DFT results

Q: What does rev-vdW-DF2 give for the reaction Mo(PhEt)2* → Mo(PhEt)* + PhEt* on Mo(111) (PhEt: ethylbenzene)?
A: The length of the breaking Mo-C bond in the transition state is 2.90 angstrom, the magnitude of the imaginary frequency at the transition state in the rigid-slab approximation is 71 cm-1, the q_Bader(ads) at the TS is -1.13 e and the zero-point vibrational energy correction to the forward reaction barrier is 0.00 eV.